Task: estimate the r2SCAN meta-GGA result for Zr impurity at the bcc Mo Σ7 (321)[-111] symmetric tilt GB (substitutional at a Mo site 0.8 Å from the GB plane, one solute per 0.93 nm²) (remark: this method missed its lab check).
Answer: E$_{seg}$ vs. substitutional solute in bulk Mo (E$_{seg}$ < 0: segregation favored) -0.20 eV